Calculated properties

Compound, Symmetry, System, Theory, Remark, Result
cubic WFeSr2Se6, "Fm-3m, no. 225", -, r²SCAN, -, total magnetic moment per atom 0.40 μ_B/atom
orthorhombic Zn6TiSc5, "Immm, no. 71", -, MACE-MPA-0 (machine-learned potential), -, bulk elastic modulus 64 GPa
VNbO4, P-4m2, -, GGA-PBEsol, -, total magnetic moment per atom 0.33 μ_B/atom
cubic InAgIrMg, "P-43m, no. 215", -, MS-PBEl, doubtful: it includes the strain energy of another functional's geometry, ΔE vs. F-43m order -8.756 meV per atom
monoclinic Zn3Cd2SeSTe3, "Cm, no. 8", Cm order with 56% unlike pairs, PET-MAD-S 1.6 (machine-learned potential), -, average volume per atom 27.9 A^3/atom
rhombohedral NbAu3SeTe3, "R3m, no. 160", -, GGA-PBEsol, without LO-TO splitting, ω_max(Γ) 269 1/cm
ZrGe2O6, P-31m, -, rigid-ion Morse (force field), -, bulk elastic modulus 266 GPa
tetragonal PbGa2PtSr, "I4mm, no. 107", at 10 GPa, r²SCAN, -, DOS within ~0.2 eV of EF 0.335 states/eV per atom
CaSn2Zn3O6, P4mm, -, DFT-LDA, -, DOS within ~0.4 eV of EF 0.038 states/eV per atom
monoclinic GaSc3Lu2N6, "Pm, no. 6", -, r²SCAN, -, average volume per atom 11.8 A^3/atom
MnFeCo3Ni3, C2/m, -, r²SCAN, -, total magnetic moment per atom 1.74 μ_B/atom
tetragonal CuMnYAs2, "I-4m2, no. 119", -, r²SCAN, not the ground state; doubtful: it relaxed to a cell whose proportions differ from the given one's by over 8%, total magnetic moment per atom 0.86 μ_B/atom
tetragonal GaCu4Y5, "P4/mmm, no. 123", at 2 GPa, GGA-PBEsol, -, average volume per atom 20.0 A^3/atom
monoclinic ordered NiSi0.25Ge0.75, "Pm, no. 6", -, GGA-PBEsol, -, DOS within ~0.2 eV of EF 0.269 states/eV per atom
orthorhombic Sb2TeO6, "Cmce, no. 64", -, HSE, -, calculated energy band gap 1.91 eV
rhombohedral Hg3Cd5Se6Te2, "R3m, no. 160", -, PET-MAD-S 1.6 (machine-learned potential), -, lowest optical phonon frequency at Γ (imaginary shown as negative) 13.13 1/cm